Simulation summary

InAlNSb in R3m, S-on-Sb substitution, on 1 of 7 sublattice sites by DFT (PBEsol) => density of states within about 0.4 eV of the Fermi level 0.233 states/eV per atom